Calculated properties

Task: estimate the r2SCAN result for BaInO3 [Pm-3m, #221].
Answer: local magnetic moment on In 0.03 Bohr magnetons and local magnetic moment on O 0.33 Bohr magnetons

Q: What does r2SCAN give for Sc4NSe3 [Cmmm, #65]?
A: The Re(ε) at 633 nm is 2.0 and the ε_2 at 633 nm is 6.6.

Task: estimate the r2SCAN result for Y2Pd [I4/mmm].
Answer: volume-normalised absorption cross-section of a small spherical particle in water over 400–700 nm 25 μm²/μm³ and volume-normalised absorption cross-section of a small spherical particle in water over 700–1350 nm 5.7 μm²/μm³

Task: estimate the r2SCAN result for MnIr3 [Pmmn].
Answer: Mn 3d orbital occupancy per atom 5.6, DOS-weighted average of E − E_F over occupied Mn 3d states -2.95 eV, Ir 5d orbital occupancy per atom 7.9 and DOS-weighted average of E − E_F over occupied Ir 5d states -3.80 eV

Task: estimate the r2SCAN result for Ca2Pd3ZnAs4 [P-4m2, #115].
Answer: plasma energy ħω_p 3.48 eV, rms electron group velocity at E_F 5.01 ×10⁵ m/s, ρ_0λ product 21.7 ×10⁻¹⁶ Ω m², smallest intraband plasma frequency 2.85 eV, highest plasma frequency ω_p in any direction 3.75 eV and product of bulk resistivity and mean free path (ρ_0λ) along the optimal axis 18.7 ×10⁻¹⁶ Ω m²

Task: estimate the r2SCAN result for CaAg2GeS4 [I222, #23].
Answer: NN Ge–S separation 2.22 Å, NN Ag–S separation 2.50 Å and NN Ca–S separation 2.90 Å

Task: estimate the r2SCAN result for Ba5PtAg [P2_1/m, #11].
Answer: magnetic moment per atom 0.06 μB/atom

Task: estimate the r2SCAN result for AgIn [Pmmn, #59].
Answer: DOS(E_F) 0.28 per eV per atom

Task: estimate the r2SCAN result for Sc7Cu2Se2 [Imm2, #44].
Answer: NN Sc–Cu separation 2.61 Å and NN Sc–Se separation 2.77 Å

Task: estimate the r2SCAN result for Y4Sn2Sb [I-42d].
Answer: local magnetic moment on Y 0.13 Bohr magnetons, local magnetic moment on Sn -0.05 Bohr magnetons and local magnetic moment on Sb -0.03 Bohr magnetons

Q: What does r2SCAN+rVV10 give for Ba5BiSbO2 [P4/mmm, #123]?
A: The average volume per atom is 33.5 Å^3/atom.

Q: What does r2SCAN give for Ra2LuPuO6 [Fm-3m, #225]?
A: The electron effective mass m* is 25.00 m0.

Q: What does r2SCAN+rVV10 give for BaSeS [Cmcm]?
A: The CB effective mass m_n* within the layers is 0.58 m0, the n-type DOS effective mass is 1.0 m0, the effective density of states in the conduction band at 300 K is 2.7e+19 cm^-3, the energy of the next conduction band above the lowest one is 0.06 eV, the hole eff. mass is 0.75 m0 and the intralayer hole effective mass is 0.69 m0.

Q: What does r2SCAN give for CuAuO2 [P6_3/mmc, #194]?
A: The hyperbolic bandwidth is 0.00 eV and the average interband ε₂ between 800 and 2500 nm is 15.

Q: What does r2SCAN give for Ce2ReC2 [Pnma, #62]?
A: The plasma energy ħω_p is 1.65 eV, the rms electron group velocity at E_F is 1.47 ×10⁵ m/s, the ρ_0λ product is 29.7 ×10⁻¹⁶ Ω m², the smallest intraband plasma frequency is 0.91 eV, the highest plasma frequency ω_p in any direction is 2.04 eV and the product of bulk resistivity and mean free path (ρ_0λ) along the optimal axis is 20.8 ×10⁻¹⁶ Ω m².

Task: estimate the r2SCAN result for K3CdB5O10 [P2_1/c, #14].
Answer: calculated band gap 4.50 eV